First-principles data

## amorphous InGaZnO4, O atom (bonded to 2 In and 1 Ga; 3.75 Å from the defect) at an O vacancy holding one H (charge +1; as H on metal; the missing O was bonded to 1 Ga and 2 Zn; nearest metals Ga at 1.7 Å, Zn at 2.2 Å, Zn at 2.3 Å, Ga at 3.2 Å and Ga at 3.4 Å)
HSE06 on r2SCAN geometries results
remark: such values missed their lab check; a learned potential made the glass
¹⁷O NMR quadrupolar coupling parameter C_Q: 4.69 MHz